First-principles data

When monoclinic O12Rh2Y5 in C2/m, No. 12 (P = 4 GPa) is calculated with r2SCAN, the lattice parameter along the a axis is 12.19 Å, the length of lattice vector b is 5.825 Å, the unit-cell edge length c is 7.156 Å, the crystal density is 5.762 g/cm3, the avg. NN distance rNN is 2.102 Å and the shortest Y–neighbor distance in the first coordination shell is 2.274 Å.
We ran HSE06 on monoclinic Cl4HgK2 in C2/m, No. 12 and found that its theoretical band gap Eg is 3.72 eV.
We ran r2SCAN on Mo2CuCo5 in Amm2 (remark: doubtful: a missing or small moment may come from starting with too little spin, or none) and found that its crystal density is 10.03 g/cm3, its avg. NN distance rNN is 2.474 Å, its lattice parameter along the a axis is 4.093 Å, its length of lattice vector b is 5.120 Å, its unit-cell edge length c is 8.695 Å and its Cu-site bond length averaged over the 12 nearest neighbours is 2.528 Å.
When triclinic Hg2Mg3S4Se2Zn in P1, No. 1 is calculated with PBEsol, the conduction-band effective mass is 0.17 m_e.
When tetragonal AlBaLaO4 in I4mm, No. 107 (cell parameters taken from BaLaFeO4) is calculated with r2SCAN, the avg. NN distance rNN is 2.128 Å and the Al-site bond length averaged over the 5 nearest neighbours is 1.935 Å.
When monoclinic Al5InSb6 in Pm, No. 6 is calculated with PBEsol, the theoretical Eg (direct) is 1.055 eV.
When trigonal Al2Mg2S3Te2 in P-3m1, No. 164 is calculated with HSE12, the theoretical Eg (direct) is 4.030 eV.
When monoclinic Cu2La3Sn4 in C2/m, No. 12 ((100) in-plane biaxial strain of -2%) is calculated with r2SCAN, the density of states N(E) averaged over approximately EF ± 0.2 eV is 0.428 states/eV per atom, the strain energy per atom is 10.88 meV atom⁻¹ and the average of the two in-plane principal stresses (tension taken as positive) is -3.343 GPa.